Task: estimate the HSE06 result for the Nb-Ir compound NbIr (space group #51).
Answer: calculated VBM–CBM gap 0.00 eV
In the lab, NbIr (phase not stated) shows a band gap of 0 eV (a metal, no gap).